r2SCAN+rVV10//rev-vdW-DF2 run on reaction Al(CH2CHCH2)(N(CH3)2)2* → Al(CH2CHCH2)(N(CH3)2)* + N(CH3)2* on Al-terminated Ni2Al3(10-11) (remark: the same calculation in rev-vdW-DF2 missed its lab check) finished: transition-state energy relative to the adsorbed reactant = 0.70 eV, transition-state energy referenced to the vapor-phase reactant = -3.01 eV
HSE06-D3(BJ)//r2SCAN+rVV10 run on α-cristobalite SiO2(101) with 2.4 OSiMe3 and 2.4 OH per nm², etch step (*O)Si(CH3)3 + HF(g) + MeOH(g) → (*O)SiF(CH3)2 + CH3OH(g) + CH4(g) (HF replacing CH3, with MeOH as the proton's relay), 1.63 nm² cell (remark: r2SCAN+rVV10 missed its lab check on barriers) finished: E_a from the adsorbed state = 2.34 eV, relative energy of the transition state, with the separated reactants as zero = 1.10 eV, reverse reaction barrier with the products still adsorbed = 3.68 eV
r2SCAN meta-GGA run on aluminium nitride, defect pair of a hafnium atom occupying an aluminum lattice site and a lithium atom occupying an aluminum lattice site, most stable geometry for each charge state (remark: not checked against measurements) finished: lowest principal value of the defect elastic dipole, q = +1, Fermi energy at the valence-band maximum (expansion positive) = 12.4 eV, median eigenvalue of P_ij for q = +1 and E_F = E_v (positive = lattice expansion) = 14.1 eV, largest principal elastic dipole component, q = +1, Fermi level referenced to and set at the VBM (positive sign for lattice dilation) = 16.2 eV
r2SCAN meta-GGA run on F diffusion in fcc Rh along the Σ3 (111) symmetric tilt grain boundary with tilt axis [1-10] (remark: this method missed its lab check) finished: segregation energy relative to the most stable site in bulk Rh (negative = favourable) = -0.16 eV
DD-r2SCAN run on cubic diamond (carbon), defect pair of germanium on a lattice site and magnesium on a lattice site, spin magnetic moments of 1 and 0 μB in charge states +1 and 0, respectively (remark: it has rearranged away from the named sites) finished: ΔQ (+1/0) = 0.72 amu^½ Å, largest atom displacement on changing charge state, +1/0 = 0.11 Å
PBE0-D3(BJ)/SMD//B3LYP-D4 run on the aqueous cleavage of the Hf-O bond of HfF3-OHf(OH)3 (a cluster model of HfO2) by H2O2 (keeping its O-O bond), 3 further explicit waters, etchant at 1 mol/L, a path on which the metal first binds the new group (remark: this method missed its lab check; the metal has fewer neighbors than in many solids, so may react far more easily than its film; the metal may hold too few waters; ωB97M-V's barriers on metals are below measured ones; forms with a further bridge, which can be much lower, were left out) finished: activation free energy at 25 °C (largest rise from the reactants or any earlier minimum) = 54.8 kJ mol⁻¹, log10 of the reaction rate per bond in 1/s from the Eyring equation at 25 °C with 1 M etchant = 3.2
PBEsol on HSE06 geometries run on monoclinic zirconium oxide (space group #14), defect pair of a fluorine atom occupying an oxygen lattice site and a scandium atom occupying a zirconium lattice site, charge +1, spin 1/2, on the O site with 3 Zr at a mean 2.09 Å, about C1 symmetry, nucleus: Sc with 6 O at 2.08 to 2.22 Å and 1 F at 2.19 Å, part of the defect, 2.16 Å from the atom with the most spin (remark: transition-metal guests' couplings missed their lab check) finished: a_iso(⁴⁵Sc) = -7.11 MHz, axial ⁴⁵Sc HFC parameter b (A_∥ = A_iso + 2b) = -0.20 MHz
DFT-LDA run on wurtzite GaN with Be on 4.17% of the cation sites and Hf on 4.17% of the cation sites, stress-free, one quasi-random Ga44Be2Hf2N48 cell (remark: not checked against measurements) finished: lattice parameter a = 3.155 Å, unit-cell parameter c = 5.128 Å